* LaFeGe2O7 (P2_1/c): r2SCAN, contact part contact hyperfine field at Fe 25.6 T